Computed values

* TiNaKO3 in C2/c: HSE06 calculated Eg (direct) 5.46 eV, calculated band gap including spin-orbit coupling 5.44 eV